Calculated properties

Calculations on randomly placed Sc vacancies in Al3Sc (space group Pm-3m) (2.9 per 100 lattice sites, or 12% of the Sc sites) with PBEsol yield a typical distance from Sc to the nearest Sc of 4.03 Å, a typical distance from Sc to the nearest Al of 2.85 Å and a typical distance from Al to the nearest Al of 2.86 Å.